* In2Sn2O7 (No. 227): r2SCAN+SOC (remark: The undoped crystal's own electrons and holes change the coefficient by 10 μV/K or more up to 10¹⁸ per cm³ at 900 K, and the second set's often at heavier doping and lower temperature too. Those values hang on the gap, and on giving electrons and holes the same relaxation time. r2SCAN usually makes a gap too narrow. HSE06 gives these bands a gap of 1.96 eV) undoped electrical conductivity over relaxation time at 600 K 0.00024 ×10¹⁸ per Ω m s, undoped electrical conductivity over relaxation time at 900 K 0.015 ×10¹⁸ per Ω m s